Compound, Space group, System, Theory, Remark, Result
SnGeSi2O8, "P-4, tetragonal", "neutral Si monovacancy (VSi), supercell size: 48 atoms", WC, -, net spin magnetic moment per cell 4 μ_B; maximum site-projected spin moment 0.937 μ_B
GaCuMg2Se4, "I-42m, tetragonal", "As incorporated on the Se sublattice (AsSe), sublattice concentration 1/20", r2SCAN+D3(BJ)-ATM, -, net spin magnetic moment per cell 1 μ_B; maximum site-projected spin moment 0.251 μ_B
D019 Co3W, -, "Bi incorporated on the Co sublattice (BiCo), sublattice concentration 1/18", HISS, -, net spin magnetic moment per cell 29.9 μ_B; maximum site-projected spin moment 1.943 μ_B
Al6P3AsSb2, P3m1, "Ge substituting for Al (site 4 of 6), 1 in 18", GGA-PBEsol, doubtful, net spin magnetic moment per cell 0.333 μ_B; maximum site-projected spin moment 0.032 μ_B
ZnNiGeO4, "Cmcm, orthorhombic", "F incorporated on the O sublattice (FO) (3-fold site), with 12.5% fluorine", optB88-vdW, "not the ground state; doubtful: the moment doesn't fit the electron count, so bands are partly filled on this k-mesh", net spin magnetic moment per cell 3.125 μ_B; maximum site-projected spin moment 1.549 μ_B
Ca3Mn6S2I16, Cm, middle pair, rVV10, -, net spin magnetic moment per cell 28 μ_B; maximum site-projected spin moment 4.501 μ_B; energy change ΔE on forming the pair from isolated defects 0.040 eV
LiCs2PO4, "Cmc21, orthorhombic", "Pt incorporated on the Li sublattice (PtLi), sublattice concentration 1/4", r²SCAN, -, net spin magnetic moment per cell 1 μ_B; maximum site-projected spin moment 0.567 μ_B
SiC, P3m1, "Cu substituting for Si (site 5 of 5), 1 in 35", HLE17, -, net spin magnetic moment per cell 3 μ_B; maximum site-projected spin moment 0.498 μ_B
Li2O, Fm-3m, "Pd substituting for Li, 1 in 32", GGA-PBEsol, -, net spin magnetic moment per cell 1 μ_B; maximum site-projected spin moment 0.565 μ_B
wolframite-type magnesium molybdate, -, "Pd incorporated on the Mg sublattice (PdMg), sublattice concentration 1/4", GGA-PBEsol, "doubtful: the moment doesn't fit the electron count, so bands are partly filled on this k-mesh", net spin magnetic moment per cell 1.82 μ_B; maximum site-projected spin moment 0.935 μ_B
KRb2TeH, "P4/mmm, tetragonal", "neutral H monovacancy (VH), supercell size: 40 atoms", TM, -, net spin magnetic moment per cell 1 μ_B; maximum site-projected spin moment 0.021 μ_B
ordered In0.6Ga0.4N, "Cm, monoclinic", "neutral N self-interstitial (N_{i}), supercell size: 30 atoms", r2SCAN+D3(BJ), "doubtful: the moment doesn't fit the electron count, so bands are partly filled on this k-mesh", net spin magnetic moment per cell 1.125 μ_B; maximum site-projected spin moment 0.216 μ_B